DFT results

HfNiSi₂ (space group P4/nmm), (100) surface, 3.7 Å slab by r²SCAN+rVV10 (remark: doubtful) -> average DOS within approximately ±0.2 eV of the Fermi level 0.573 states/eV per atom
ZrSn₄S₆Se₄ (space group P3m1), S-site N (site 4 of 6), on 1 of 18 sublattice sites by LDA -> net spin magnetic moment per cell 0.995 μB, largest atomic spin magnetic moment 0.829 μB